Simulation summary

| formula | symmetry | system | functional | remark | result |
|---|---|---|---|---|---|
| monoclinic HfO2 | - | In_Hf-Zr_Hf pair, charge 0, spin 1/2, about C1 symmetry, nucleus: O with 3 Hf at 2.09 to 2.15 Å and 1 O at 2.33 Å, 2.33 Å from the atom with the most spin | PBEsol on HSE06 geometries | - | isotropic ¹⁷O hyperfine constant A_iso -28.8 MHz; uniaxial hyperfine constant b of the oxygen-17 nucleus (A∥ = a + 2b) -46.4 MHz; ¹⁷O quadrupole coupling constant -4.43 MHz; net unpaired spin inside the atomic Voronoi polyhedron 0.299 electrons |
| alpha-quartz SiO2 | P3221 | Hf on Si's site next to interstitial O, charge +2, spin 1, about C1 symmetry, nucleus: O with 1 Si at 1.62 Å and 1 Hf at 1.93 Å, 2.57 Å from the atom with the most spin | r2SCAN on HSE06 geometries | in a test radical the isotropic part was over 25% off the all-electron value | isotropic ¹⁷O hyperfine constant A_iso -6.91 MHz; uniaxial hyperfine constant b of the oxygen-17 nucleus (A∥ = a + 2b) -3.86 MHz |
| sapphire (Al2O3) | - | Tc_Al, charge +2, spin 1, about C1 symmetry, nucleus: O with 3 Al at 1.91 to 2.07 Å and 1 Tc at 1.99 Å, 1.99 Å from the atom with the most spin | PBEsol on HSE06 geometries | - | isotropic ¹⁷O hyperfine constant A_iso -0.85 MHz; uniaxial hyperfine constant b of the oxygen-17 nucleus (A∥ = a + 2b) -3.51 MHz; ¹⁷O quadrupole coupling constant 2.96 MHz; net unpaired spin inside the atomic Voronoi polyhedron 0.048 electrons |
| monoclinic ZrO2 | P21/c | Hf on Zr's site next to N on O's site, charge +2, spin 1/2, on the O site with 3 Zr at a mean 2.09 Å, about C1 symmetry, nucleus: O with 1 N at 1.38 Å and 3 Zr at 2.29 to 2.31 Å, 1.38 Å from the atom with the most spin | r2SCAN on HSE06 geometries | in a test radical the isotropic part was over 25% off the all-electron value | isotropic ¹⁷O hyperfine constant A_iso -24.4 MHz; uniaxial hyperfine constant b of the oxygen-17 nucleus (A∥ = a + 2b) -22.7 MHz |